G0W0@r2SCAN gives beta-K2SO4-type Tl2SeO4 (gap: G0W0, wavelength: 589, thickness: 500) a computed G0W0 band gap used for the scissor correction of the spectrum of 5.49 eV.